Computed values

- the reaction BH* → B* + H* on Mo(110): rev-vdW-DF2 TS B···H distance (bond cleavage) 1.79 Å, TS imaginary mode frequency with a frozen slab (absolute value) 798 cm-1, Bader charge on the adsorbate in the transition state (net) -0.90 e, ZPE difference between transition state and initial state -0.06 eV
- amorphous InGaZnO4 of low density (4.75 g/cm³), O atom (neighbours Ga at 1.86 Å (which has 4 O), Ga at 1.95 Å (4 O), In at 2.05 Å (5 O)), defect-free, quenched sample 1, 1 eV broadening, energy scale calibrated to ZnO's measured peak: r²SCAN with half a core hole (remark: such values missed their lab check; a learned potential made the glass) photon energy at which the O K-edge absorption cross section first reaches 0.25 Mb 532.02 eV, intensity-weighted mean energy of the O K-edge absorption (528–548 eV) 538.84 eV, O K-edge XAS peak position (1st of 2 peaks) 535.7 eV, hν at the 2nd of 2 O K-edge absorption maxima 538.3 eV
- reaction Ti(C6H6)* → Ti* + C6H6* on Si-terminated C54-TiSi2(111): RPBE//rev-vdW-DF2 (remark: only an estimate, as no saddle converged) E_a from the adsorbed reactant 1.18 eV
- gas-phase reaction W(CO)5(NMe3) → W(CO)4(NMe3) + CO: ωB97M(2)//PBE0-D3(BJ) (remark: this method missed its lab check) bond dissociation enthalpy, ΔH_298 172.1 kJ/mol
- gaseous CHI, name: iodomethylene: binary-encounter-Bethe (BEB) theory on Hartree-Fock orbitals with an ωB97M-V threshold (remark: not checked against measurements; a ground state's spin is unsure) total electron impact ionisation cross-section at 10 eV 0.177 Å², total electron impact ionisation cross-section at 12 eV 0.741 Å², total electron impact ionisation cross-section at 15 eV 2.06 Å², total electron impact ionisation cross-section at 20 eV 3.94 Å², total electron impact ionisation cross-section at 30 eV 6.10 Å², total electron impact ionisation cross-section at 50 eV 7.48 Å²
- wet chemical oxidation of the Si-Ge bond in SiGe (cluster model SiH2(GeH3)-GeH3) by HO2⁻ in water, 3 further explicit waters, etchant at 1 mol/L, multistep oxidation: ωB97M-V/SMD//B3LYP-D4 (remark: this method missed its lab check; ωB97M-V's barriers for Ge and SiGe are far above those from measured etch rates) gas-phase electronic term ΔE‡_gas of the Gibbs energy of activation at 25 °C -82.5 kJ/mol, continuum solvation component of the Gibbs free energy barrier at 25 °C 83.2 kJ/mol, zero-point correction to the Gibbs free energy barrier at 25 °C 4.3 kJ/mol, thermal enthalpy contribution to the Gibbs free energy of activation at 25 °C 1.1 kJ/mol, contribution of the entropy of activation to ΔG‡ at 25 °C (−TΔS‡) 51.0 kJ/mol
- baddeleyite-type hafnium(IV) oxide, Hf-site W (WHf), net spin 1 μB at charge +1 and 2 μB at charge 0: hybrid DFT (HSE06) (remark: the host also self-traps holes; such barriers missed their lab check, and real ones can be far lower) Marcus barrier for valence-band hole capture by the 0 charge state 1.59 eV
- short-circuited W(110)/Hf0.5Zr0.5O2(001)/W(110) capacitor with a polar Pca2_1 film, 8 cation planes thick, ordered alloy, bcc W strained to fit the film, abrupt single-domain model, polarization counted from cubic fluorite, with 1/2 O removed and 1/2 F added for each outermost cation at its top interface, polarized away from the top interface, at the interface that the polarization points toward: r²SCAN+rVV10 (remark: not checked against measurements) areal number density of film O to electrode W contacts 8.8 per nm², closest O(film)···W(electrode) contact 2.03 Å, interatomic distance averaged over O(film)···W(electrode) contacts 2.10 Å, areal number density of film Zr to electrode W contacts 15.1 per nm², closest Zr(film)···W(electrode) contact 2.81 Å, interatomic distance averaged over Zr(film)···W(electrode) contacts 3.25 Å
- SiH3(NiPr2) adsorbed on a bare anatase TiO2(101) slab, coverage 0.86 per nm², intact: r²SCAN+rVV10 (remark: not checked against measurements) electronic adsorption energy ΔE_ads, exothermic negative -0.89 eV
- hydroxylated (0001) surface of α-Al2O3 at a bridging OH coverage of 15.3 nm⁻², band of the bend of OH bonded to two Al (the 3rd highest in wavenumber of 3 such; one mode per cell) at the reacting site after the step O-H* + Hf(OMe)4 → O-Hf(OMe)3* + MeOH, 1.4 nm² cell: DFT-PBEsol (remark: not checked against measurements; the product may have lower forms; rough, from few k-points) infrared band strength per cell, summed over the two in-plane axes 76 km/mol
- gas-phase reaction e + Pt(CO)2(PH3) → CO⁺ + Pt(CO)(PH3) + 2e: r²SCAN-D4//ωB97X-D3(BJ) (remark: not checked against measurements) thermochemical threshold E_th(0 K) 15.15 eV
- an interstitial N2 molecule in amorphous In-Ga-Zn oxide (In:Ga:Zn = 3:1:2), at a site beside a void where it rests at charge 0 as an N2 molecule, with N bonded to no metal, and N bonded to no metal, Fermi level at the conduction band minimum, against N2 gas: DD-PBE0 (remark: a learned potential made the glass; not checked against measurements; without dispersion; one site in one model) E_form, charge state 0 0.18 eV
- Al 4-mer on clean Si(100) reconstructed p(2×2) with buckled dimers, lowest form found, unreacted with the surface: DFT-PBEsol (remark: the same calculation in r2SCAN+rVV10 missed its lab check; the flat form isn't level) binding energy per atom relative to isolated adatoms (positive = bound) 0.30 eV, detachment energy of one atom to an isolated adatom -0.17 eV, E_form per atom (vs. bulk metal) 0.15 eV, E_b = (E_slab + n E_atom − E_cluster/slab)/n 3.66 eV, dissociation energy into adsorbed 2-atom and 2-atom clusters -0.41 eV
- HfPdSi (Pnma, orthorhombic), r2SCAN structure, axes b < a < c: DFT (r2SCAN) (remark: its Fermi surface is small, so slight doping could change this greatly) a-axis ρ₀λ figure of merit in the constant-mean-free-path approximation 179 ×10⁻¹⁶ Ω m², b-axis ρ₀λ figure of merit in the constant-mean-free-path approximation 123 ×10⁻¹⁶ Ω m², resistivity–mean free path product for transport along c, constant-λ approximation 227 ×10⁻¹⁶ Ω m², ρλ product (constant mean free path, from the direction-averaged conductivity) 165 ×10⁻¹⁶ Ω m²
- lone W atom on a substrate-free pristine 1T-PtS2 single layer: r²SCAN+rVV10 (remark: this method missed its lab check; may not be converged) maximum binding energy over all sites, relative to the free atom (positive = bound) 5.96 eV, E_TS (through-sheet penetration, free atom = 0) -4.01 eV, relative energy of the deepest site (zero: W atom in its bulk) 2.40 eV, transition-state energy for passing through the sheet, relative to bulk W 4.35 eV
- oxygen vacancy with incorporated nitrogen near the interface between amorphous Al2O3 and the amorphous In3GaZn2O8 beneath it, 0.4 Å into the amorphous Al2O3 from interface 2: HISS (remark: one site in one model; shallow levels aren't counted; includes a wider rearrangement of the stack) stable charge state q at E_F = E_V (amorphous In3GaZn2O8) 4 e, q at E_F = E_CBM of amorphous In3GaZn2O8 -1 e
- amorphous Si3N4 with 4.3 NH2/nm² and 4.3 NH/nm² vs amorphous SiO2 with 4.1 OH/nm², initial uptake of HfCl4 after the inhibitor butanal (100 Pa; a layer with a one-molecule gap in each cell wherever it stays), precursor at 10 Pa: transition-state theory on HSE06-D3(BJ)//r²SCAN+rVV10 (no better than guessing on published processes) (remark: r2SCAN+rVV10 missed its lab check on sticking probabilities; first steps on ideal surfaces, not a film's selectivity; one patch of a glass that a learned potential made; the slab has a lower form; this approach missed its lab check on selectivity) log10(R_Si3N4/R_SiO2) for uptake at 150 °C 0.0, log10(R_Si3N4/R_SiO2) for uptake at 250 °C 0.0, log10(R_Si3N4/R_SiO2) for uptake at 350 °C 0.0
- gaseous Ti(OMe)2, name: dimethoxotitanium: ωB97M-V//ωB97X-D3(BJ) 2S+1 (ground state) 3
- polar Pca2₁ orthorhombic Hf0.5Zr0.5O2, (111) film at -3% biaxial strain, one quasi-random Hf16Zr16O64 cell: DFT (LDA) (remark: not checked against measurements) mean strain-clamped static permittivity, electronic plus ionic 21.6, clamped out-of-plane dielectric constant of the film (static) 23.1, average high-frequency dielectric constant ε_∞ 5.35, clamped static relative permittivity along a (long axis) 18.7, clamped static relative permittivity along b 23.0, ε_c at fixed strain (static, polar axis) 23.1
- the aqueous equilibrium [Y(H2O)8]³⁺ + H3SiO4⁻ ⇌ [Y(H3SiO4)(H2O)7]²⁺ + H2O, ligand, in any protonation state: silicate: ωB97M-V/SMD//B3LYP-D4 with 12 explicit outer waters (remark: this method missed its lab check; the method's mean absolute error on like measurements is 1.8 log units) log K for binding at 25 °C 3.0, Δ_rG° at 25 °C -17.0 kJ/mol
- clean Cu(111) surface, N atom (bonded to 3 Cu of the surface) of adsorbed atomic N, coverage 1.14 per nm²: RPBE ΔSCF on r²SCAN+rVV10 geometries (remark: not checked against measurements) nitrogen 1s core-electron binding energy shift (ΔCEBE) from N bonded to 3 H in gaseous NH3, after addition of the work function of the surface without adsorbate -5.14 eV
- a-Si3N4 slab terminated by NH2 (4.3 nm⁻²) and NH (4.3 nm⁻²), tetrakis(ethylmethylamido)hafnium adsorbed on a full inhibitor layer of acetylacetone (enol) (bound by Hacac + NH2* → C5H7O2* + NH3; 3.4 per nm²), 1.16 nm² cell, gas at 10 Pa: transition-state theory on ωB97M-V//r²SCAN+rVV10 (remark: not checked against measurements; one patch of a glass that a learned potential made; the slab has a lower form; with estimated vibrations) base-10 logarithm of the equilibrium fractional coverage of the intact adsorbate at 250 °C, without reactions -8.9
- ferroelectric o-phase (Pca21) HfO2 (111) layer between two grounded W-terminated WN (0001) contacts, 6 cation planes thick, NiAs-type WN strained to fit the film, abrupt single-domain model, polarization counted from cubic fluorite, at the interface that the polarization points away from: r²SCAN+rVV10 (remark: not checked against measurements; the electrode is strained by up to 5.0%) d(outermost film cations–first electrode plane) 2.87 Å, buckling of the interfacial electrode plane 0.23 Å, net charge of the nearer electrode half by Bader partitioning, normalised to interface area 2.30 e/nm², mean Bader charge on the outermost oxygen atoms of the film -1.27 e, maximum height of the film's O atoms above its outermost cation plane 1.18 Å
- Pnma Rh2Si(010) with one adsorbed C atom per cell, 80 Å² surface cell: r²SCAN + Boltzmann transport (remark: this method missed its lab check on pure metals; a wider cell would probably scatter more) fraction of drift momentum lost in surface scattering, 1 - p (0 if specular) 0.613, resistivity increase due to surface scattering times film thickness, per surface, for thick films, averaged over the direction of current flow 14.41 μΩ cm nm, excess resistivity × film thickness per surface, thick-film limit, for current flow along [100] 18.96 μΩ cm nm, excess resistivity × film thickness per surface, thick-film limit, for current flow along [001] 9.86 μΩ cm nm, diffuse electron scattering cross section per defect 13.8 Å², added resistivity × thickness versus the clean surface, scaled to one defect per nm² 3.23 μΩ cm nm
- SiHCl3* → SiHCl2* + Cl* on Ni(111): harmonic transition-state theory on RPBE//rev-vdW-DF2 (remark: it probably has a faster way to split; the saddle is mainly another motion than the bond's breaking) log10 of the backward rate constant in site⁻¹ s⁻¹ at 300 °C and unit coverages -1.1, log10 of the reaction probability per incident gas molecule at 300 °C -13.8
- HF-induced splitting of In(OH)2(H2O)-PH2 (InP model cluster) at its In–P bond under aqueous conditions, no further explicit waters, etchant at 1 mol/L, an alternative to the lowest path found, a path on which the metal first binds the new group: DLPNO-CCSD(T)/CBS//B3LYP-D4 plus ωB97M-V/SMD solvation (remark: this method missed its lab check; the metal has fewer neighbors than in many solids, so may react far more easily than its film; the metal may hold too few waters; ωB97M-V's barriers on metals are below measured ones) largest free energy barrier at 25 °C measured from the reactants or any preceding minimum 106.8 kJ/mol
- wurtzite ZnO (P63mc), Li on Zn's site next to interstitial H, charge 0, C3v symmetry: HSE06 at r²SCAN's lattice length of the defect's H-O bond 0.961 Å, H···O distance from the defect H atom to the nearest acceptor it points toward 2.592 Å, average distance between the defect Li atom and 3 neighboring O atoms 1.868 Å
- unsupported (100) nanosheet comprising 3 cationic layers of m-ZrO2 (P21/c), bare: r²SCAN+rVV10 (remark: the same calculation in HSE06 missed its lab check; the k-mesh can miss a band edge) ionisation energy from the bulk band edge (face with the higher vacuum level) 7.93 eV, IE from the bulk valence band edge (lower-E_vac face) 6.75 eV
- polar orthorhombic (Pca21) HfO2 with Sn on 6.25% of the cation sites and uncompensated vacancies on 3.12% of the O sites, stress-free, one quasi-random Hf30Sn2O62 cell, single domain, axis 1 the long one and 3 along the polarization as counted from fluorite: hybrid DFT (HSE06) (remark: not checked against measurements) elastic constant C44 89 GPa, elastic constant C55 81 GPa, elastic constant C66 111 GPa
- hydroxylated (101) face of α-cristobalite SiO2 with 4.9 OH nm⁻² present as single silanols, band of the bend of CH bonded to two C and Hf (mixed with the Si-O stretch of OH bonded to Si; the 5th highest in wavenumber of 6 such; 2 modes per cell) at the reacting site after the step O-H* + HfCp(NMe2)3 → O-Hf(C5H5)(NMe2)2* + HNMe2, 1.6 nm² cell: r²SCAN+rVV10 (remark: such values missed their lab check in r2SCAN+rVV10; the product may have lower forms) harmonic vibrational frequency of the band's lowest mode 907 cm-1, ω_harm (highest mode of the band) 911 cm-1
- amorphous In-Ga oxide (In:Ga = 3:1), O atom (neighbours Ga at 1.84 Å (which has 4 O), In at 2.11 Å (5 O), In at 2.21 Å (6 O); 2.57 Å from the defect) at an O vacancy (charge 0; the missing O was bonded to 2 In and 2 Ga; nearest metals Ga at 1.8 Å, In at 1.9 Å, Ga at 2.2 Å, In at 2.7 Å and Ga at 3.3 Å): HSE06 ΔSCF on r²SCAN geometries (remark: not checked against measurements; a learned potential made the glass; it may ionize in a larger cell) XPS chemical shift ΔE_b of the O 1s level relative to its mean in the defect-free film 0.10 eV
- Li2PdIn (F-43m, cubic), r2SCAN structure: HSE06 + Boltzmann transport with a constant mean free path (remark: not checked against measurements) [ρ(B) − ρ(0)]/ρ(0) (orbital, B ⊥ J, mean of three axes, Bλ = 100 T nm) 0.44 %, [ρ(B) − ρ(0)]/ρ(0) (orbital, B ⊥ J, mean of three axes, Bλ = 1000 T nm) 18 %, orbital Δρ/ρ (B ∥ I, three-axis average, Bℓ = 100 T nm) 0.17 %, orbital Δρ/ρ (B ∥ I, three-axis average, Bℓ = 1000 T nm) 6.1 %